DFT results

| Compound | System | Theory | Remark | Transition level above valence band of amorphous Al2O3 (+1/-1) [eV] |
|---|---|---|---|---|
| an O vacancy with added H near the interface of amorphous Al2O3 on amorphous SiO2 | 5.2 Å into the amorphous Al2O3 from interface 1 | HISS | one site in one model; the glass itself may hold the carrier; includes a wider rearrangement of the stack; its depth differs with its charge; the same calculation in HSE06 missed its lab check | 5.87 |